Simulation summary

Mn2Ni3AuIn2 (#115) by r2SCAN meta-GGA => maximum local magnetic moment 3.90 Bohr magnetons, magnetic polarization J 0.94 T, abs((N_↑ − N_↓)/(N_↑ + N_↓)) at E_F 22 %, lowest energy among non-FM spin configurations, referenced to FM 17.4 meV per magnetic atom